Relaxed structures from a DFT study of an N vacancy near the interface of HfO2 on GaN(0001)

They can include metastable forms and reference structures, such as a clean host or a free molecule. Learned potentials proposed many of the starting structures, and made any amorphous part.

A reaction's end (Ga75H5Hf36N74O73, charge +2), relaxed in HSE06:
263
Lattice="11.4785 0 0 -0.4415 11.47 0 0.3635 -0.1144 23.3649" pbc="T T T"
N 6.707 0.446 0.081
N 0.584 1.629 0.14
N 8.914 2.628 0.093
N 5.741 3.456 0.075
N 4.745 6.469 0.103
N 10.287 7.877 0.121
N 1.001 10.247 0.077
N 2.553 4.036 0.185
N 10.925 4.732 0.213
N 7.003 8.665 0.217
N 4.155 9.395 0.236
N 3.64 1.035 0.304
N 7.965 5.672 0.27
N 9.324 10.951 0.313
Ga 8.832 9.098 0.745
Ga 8.469 0.868 0.801
Ga 5.372 1.681 0.84
Ga 10.689 2.918 0.84
Ga 7.512 3.82 0.8
Ga 4.346 4.631 0.754
Ga 1.197 5.237 0.837
Ga 0.554 8.456 0.825
Ga 2.791 10.649 0.76
Ga 2.241 2.235 0.927
Ga 9.795 6.131 0.86
Ga 3.407 7.689 0.914
Ga 5.833 10.116 0.878
Ga 6.585 6.891 0.956
Ga -0.339 11.41 0.956
N 4.428 4.612 2.732
N 8.871 9.157 2.728
N 2.713 10.705 2.744
N 8.456 0.783 2.752
N 5.362 1.57 2.773
N 2.254 2.284 2.84
N 10.664 3.016 2.796
N 7.556 3.838 2.757
N 1.331 5.363 2.77
N 9.747 6.127 2.8
N 6.634 6.881 2.845
N 3.544 7.656 2.835
N 0.488 8.424 2.77
N 5.812 10.002 2.808
N -0.382 11.441 2.851
Ga 6.696 0.305 3.429
Ga 3.603 1.008 3.414
Ga 8.884 2.556 3.419
Ga 5.777 3.359 3.399
Ga 2.682 4.09 3.412
Ga 11.053 4.822 3.427
Ga 7.989 5.61 3.443
Ga 4.86 6.37 3.443
Ga 1.78 7.135 3.446
Ga 10.192 7.913 3.419
Ga 7.116 8.69 3.421
Ga 4.037 9.452 3.411
Ga 0.972 10.185 3.445
Ga 9.303 10.935 3.412
Ga 0.489 1.766 3.474
N 5.792 3.325 5.346
N 6.694 0.257 5.364
N 3.596 1.005 5.356
N 0.488 1.773 5.404
N 8.889 2.542 5.373
N 2.691 4.082 5.361
N 11.078 4.83 5.381
N 7.996 5.608 5.384
N 4.897 6.373 5.379
N 1.8 7.125 5.387
N 10.201 7.898 5.372
N 7.122 8.662 5.367
N 4.035 9.422 5.361
N 0.944 10.178 5.385
N 9.32 10.939 5.36
Ga 11.525 -0.02 6.005
Ga 8.456 0.751 6.01
Ga 5.366 1.527 5.97
Ga 2.267 2.283 5.981
Ga 10.649 3.053 6.038
Ga 7.562 3.817 5.997
Ga 4.464 4.588 5.99
Ga 1.363 5.342 6.021
Ga 9.765 6.116 6.021
Ga 6.666 6.886 6.015
Ga 3.572 7.646 6.01
Ga 0.48 8.397 6.028
Ga 8.879 9.166 6.029
Ga 5.8 9.935 5.996
Ga 2.716 10.691 6
N 5.383 1.499 7.904
N 2.275 2.273 7.923
N 7.581 3.803 7.945
N 4.483 4.577 7.929
N 5.8 9.913 7.942
N 2.713 10.677 7.941
N 11.531 -0.014 7.952
N 8.466 0.728 7.959
N 10.666 3.05 8.009
N 1.374 5.334 7.981
N 9.769 6.106 7.979
N 6.67 6.878 7.971
N 3.573 7.63 7.966
N 0.478 8.384 7.98
N 8.885 9.16 7.982
Ga 3.618 1.002 8.519
Ga 5.802 3.281 8.523
Ga 2.726 4.05 8.54
Ga 6.692 0.216 8.568
Ga 0.529 1.752 8.589
Ga 8.886 2.507 8.578
Ga 11.088 4.851 8.638
Ga 7.996 5.597 8.582
Ga 4.901 6.357 8.593
Ga 1.813 7.123 8.605
Ga 10.187 7.886 8.647
Ga 7.12 8.663 8.633
Ga 4.044 9.411 8.587
Ga 0.936 10.182 8.556
Ga 9.348 10.93 8.634
N 3.649 0.994 10.439
N 5.814 3.254 10.448
N 6.71 0.188 10.511
N 2.769 4.028 10.476
N 7.977 5.579 10.532
N 4.036 9.407 10.544
N 0.935 10.182 10.488
N 0.568 1.754 10.571
N 8.891 2.478 10.554
N 11.104 4.853 10.65
N 4.88 6.348 10.56
N 1.797 7.108 10.591
N 10.183 7.876 10.608
N 7.114 8.665 10.587
N 9.378 10.927 10.598
Ga 7.545 3.778 11.043
Ga 2.707 10.706 11.046
Ga 5.407 1.483 11.111
Ga 2.382 2.254 11.097
Ga 10.674 3.024 11.05
Ga 4.529 4.522 11.114
Ga 1.471 5.267 11.119
Ga 6.668 6.881 11.138
Ga 0.467 8.437 11.113
Ga 11.581 -0.04 11.231
Ga 8.444 0.661 11.151
Ga 3.566 7.647 11.175
Ga 9.698 6.115 11.291
Ga 8.874 9.154 11.336
Ga 5.776 9.932 11.252
O 2.512 10.991 12.836
O 5.422 1.253 12.911
O 10.605 2.778 12.908
O 7.509 3.657 12.917
O 4.823 4.224 12.949
O 2.089 5.246 12.931
H 8.833 9.263 12.896
O 2.543 2.326 12.991
O 6.411 6.85 12.991
O 0.646 8.601 12.993
O 0.352 0.026 13.113
O 8.329 0.593 13.089
O 9.243 6.231 13.067
O 3.404 7.837 13.071
O 5.681 9.9 13.123
Hf 0.705 1.883 13.91
Hf 8.83 2.457 13.865
Hf 1.549 7.011 13.868
Hf 3.98 0.777 14.077
Hf 6.454 5.077 14.096
Hf 5.142 7.994 14.166
Hf 3.358 4.307 14.324
Hf 1.255 10.162 14.312
O 4.729 6.013 14.649
Hf 6.935 10.997 14.578
O 11.443 5.964 14.659
O 8.962 4.092 15.023
Hf 9.435 6.177 14.994
O 6.826 8.951 14.977
O 1.911 0.795 15.145
O 1.477 3.38 15.078
O 3.131 10.424 15.117
O 10.487 1.79 15.332
O 4.057 2.449 15.387
O 2.427 5.875 15.401
O 5.649 0.327 15.501
O 7.793 1.728 15.542
O 1.478 8.256 15.468
O 7.44 6.297 15.617
O 5.986 4.081 15.819
O -0.088 10.165 15.816
O 8.571 10.665 15.883
O 4.282 8.331 16.114
Hf 0.697 4.872 16.26
O 9.719 7.909 16.271
Hf 10.707 0.155 16.661
Hf 6.083 2.171 16.659
Hf 7.821 8.748 16.672
Hf 2.556 2.031 16.843
O 9.982 5.263 16.818
Hf 4.254 10.345 16.784
Hf 9.344 3.108 16.861
Hf 2.967 7.069 16.978
O 6.279 10.104 17.143
O 2.461 4.119 17.188
Hf 0.049 8.548 17.151
Hf 6.592 5.429 17.432
O 4.515 5.81 17.402
O 0.833 6.51 17.422
O 0.898 1.243 17.631
O 7.532 3.442 17.584
O 11.315 3.597 17.573
O 3.551 0.368 17.656
O 6.785 7.468 17.942
O 2.083 8.804 17.901
O 9.814 1.432 18.005
O 4.261 2.626 18.193
O 10.663 10.167 18.173
O 6.142 0.881 18.323
O 8.235 9.462 18.671
Hf 3.688 4.489 18.776
Hf 10.354 5.613 18.791
O 8.403 5.85 18.774
O 4.447 9.883 18.84
Hf 6.456 10.529 19.141
Hf 11.523 2.349 19.196
O 5.781 4.693 19.212
O 10.821 7.579 19.16
O 2.957 6.606 19.293
O 1.853 3.42 19.521
Hf 4.369 0.954 19.599
O 10.042 3.767 19.629
Hf 2.927 8.981 19.695
Hf 7.781 7.535 19.773
Hf 9.705 10.421 19.916
O 11.413 0.58 20.278
O 8.41 0.101 20.392
O 2.406 10.729 20.397
O 6.447 8.929 20.477
O 5.784 -0.044 20.731
O 5.54 2.366 20.735
O 9.094 8.626 20.931
O 3.891 4.569 20.964
O 2.798 1.579 21.098
Hf 6.123 4.271 21.12
O 9.975 5.905 21.058
O 4.038 8.083 21.144
O 7.912 3.33 21.238
O 6.754 6.415 21.189
O 1.524 8.077 21.235
O 11.193 9.838 21.209
O 11.532 2.865 21.33
Hf 2.992 6.351 21.308
Hf 10.859 7.745 21.29
O 1.338 5.405 21.444
Hf 7.136 1.251 21.476
Hf 1.411 0.019 21.57
Hf 1.962 3.421 21.57
Hf 9.897 3.94 21.681
H 1.65 8.772 21.917
Hf 5.772 8.092 22.145
H 8.222 5.795 22.646
H 3.963 1.032 22.656
H 9.765 10.834 22.666
